Calculated properties

At the DFT (r2SCAN) level, Hg2Cd2MgSe5 [No. 119] shows a V/N of 29 Å3/atom. According to DFT (r2SCAN), tin on the carbon site in Si3CGe2 [No. 20] (1 in 4) has a unit-cell parameter a of 5.296 Å, a unit-cell edge length b of 15.68 Å, a c of 5.295 Å, a doped-site bond distance d_avg, averaged over the 4 nearest neighbours of 2.464 Å and a per-atom volume change ΔV/V_0 of 9.128 %.